Computed values

Formula	Symmetry	Theory	Result
Cs3KTl2H6	P-3m1, No. 164	r2SCAN+rVV10	elastic modulus c11 32.1 GPa; elastic modulus c12 8.2 GPa; elastic modulus c13 6.9 GPa; elastic modulus c33 30.0 GPa; elastic modulus c44 10.9 GPa; elastic modulus c14 0.1 GPa
GaVO2	C2/m, No. 12	r2SCAN+U	elastic modulus c46 -14.4 GPa
Zn3In2Se6	R3, No. 146	r2SCAN+rVV10	elastic modulus c15 -0.6 GPa
YSn	Cmcm	DFT-r2SCAN	elastic modulus c11 114 GPa; elastic modulus c12 31.2 GPa; elastic modulus c13 69.7 GPa; elastic modulus c22 154 GPa; elastic modulus c23 19.7 GPa; elastic modulus c33 118 GPa